DFT results

Q: What does GGA-PBEsol give for N diffusion along the Cu(111)/Ta-terminated WC-type TaN(0001) coincidence interface (4:3 coincidence cell, rotation angle 30°, TaN strained by -0.6% and -0.6%) (remark: the same calculation in r2SCAN missed its lab check; an idealized interface)?
A: The barrier to interstitial diffusion of N along [-101] is 0.78 eV and the barrier to interstitial diffusion of N along [1-21] is 0.78 eV.